Simulation summary

GGA-PBEsol run on F3ISn2 (Cmcm) finished: lowest optical phonon at the zone centre (negative if imaginary) = 25.11 cm⁻¹, mean electronic relative permittivity = 5.375, long-wavelength refractive index (mean over directions) = 2.318
GGA-PBEsol run on Ga4LuS8Sc (C2/m) finished: lowest optical phonon at the zone centre (negative if imaginary) = 46.06 cm⁻¹
r2SCAN+D3(BJ)-ATM run on AlGa3O8Zn2 (R-3m) finished: lowest optical phonon at the zone centre (negative if imaginary) = 134.4 cm⁻¹, mean electronic relative permittivity = 3.673, long-wavelength refractive index (mean over directions) = 1.916, birefringence (extraordinary less ordinary index) = -0.021
GGA-PBEsol run on As2Ga3In2N3 (R3m) finished: lowest optical phonon at the zone centre (negative if imaginary) = 24.71 cm⁻¹
HSE run on MgSnZr2 (I4/mmm) finished: lowest optical phonon at the zone centre (negative if imaginary) = 108.9 cm⁻¹
r²SCAN run on W4Nb7Mo (I4/mmm) finished: lowest optical phonon at the zone centre (negative if imaginary) = 65.68 cm⁻¹
GGA-PBEsol run on magnesium monoxide (P3m1), +1.2% shear strain between [1-100] and [11-20] finished: lowest optical phonon at the zone centre (negative if imaginary) = 82.59 cm⁻¹, mean electronic relative permittivity = 3.081, long-wavelength refractive index (mean over directions) = 1.755; vs observed: unstrained MgO (Fm-3m): electronic permittivity = 2.95 (square of refractive index), refractive index = 1.74 (at 589 nm)
PET-MAD-S 1.6 (machine-learned potential) run on AlZr5 (Cmmm) finished: lowest optical phonon at the zone centre (negative if imaginary) = 86.72 cm⁻¹
HSE run on BaIrNiCu (R3m), +1.6% biaxial strain in the (0001) plane finished: lowest optical phonon at the zone centre (negative if imaginary) = 42.38 cm⁻¹
PET-MAD-S 1.6 (machine-learned potential) run on As2GaIn3P2 (Amm2) finished: lowest optical phonon at the zone centre (negative if imaginary) = 47.38 cm⁻¹
PET-OMat-S+D3(BJ) (machine-learned potential) run on Hg2PI2 (P-1) finished: lowest optical phonon at the zone centre (negative if imaginary) = 27.28 cm⁻¹
GGA-PBEsol run on BCuO2 (I-42d) finished: lowest optical phonon at the zone centre (negative if imaginary) = 104.3 cm⁻¹